At the r2SCAN meta-GGA level, the Ge-Ge + 2H complex at a regular bond near the nitrided GeO₂/Ge(001) interface (1.1 Å into the Ge from interface 2) (remark: one site in one model; not checked against measurements) shows a binding energy (positive if bound) relative to 2 separate atoms of interstitial H 7.2 Å into the Ge (Fermi level at the VBM of Ge) of 2.15 eV, a binding energy (positive if bound) relative to 2 separate atoms of interstitial H 7.2 Å into the Ge (Fermi level at mid-gap of Ge) of 2.41 eV and a binding energy (positive if bound) relative to 2 separate atoms of interstitial H 7.2 Å into the Ge (Fermi level at the CBM of Ge) of 2.33 eV.